Simulation summary

| crystal | symmetry | system | theory | remark | electron-capture cross section of the -1 charge state at 300 K, direct multiphonon process [cm²] | electron-capture cross section of the -1 charge state at 150 K, direct multiphonon process [cm²] | electron-capture cross section of the -1 charge state at 450 K, direct multiphonon process [cm²] | electron capture coefficient Cn at 300 K by direct multiphonon capture, initial charge state -1 [cm³/s] | activation energy of the electron capture cross-section near 300 K, charge state -1 [eV] |
|---|---|---|---|---|---|---|---|---|---|
| β-Si3N4 | P63/m | Sb on N's site, on the N site with 3 Si neighbours at a mean 1.74 Å, net spin 1 μB at charge -1 and 0 μB at charge -2, in a metastable form at charge -2 | HSE06 + one-dimensional multiphonon theory | it has rearranged away from the named sites; one charge is never the lowest (negative U); such values missed their lab check badly, and real capture can be far faster | 9.9e-17 | 1.6e-17 | 2.1e-16 | 1.4e-09 | 0.05 |